formula  space group  method  result
HfSnO4 (hafnium tin oxide)  No. 30  GGA-PBEsol  ρ 8.299 g/cm^3; average nearest-neighbor distance ⟨dNN⟩ 2.034 Å; lattice constant a 5.215 Å; b-axis length 4.871 Å; c lattice constant 5.691 Å; ⟨dNN⟩ (Sn site, 7-fold coordination) 2.253 Å
TaVO5 (tantalum vanadium oxide)  No. 10  GGA-PBEsol  ρ 5.931 g/cm^3; average nearest-neighbor distance ⟨dNN⟩ 1.825 Å; lattice constant a 3.823 Å; b-axis length 3.659 Å; c lattice constant 12.51 Å; β (conventional cell) 93.60 °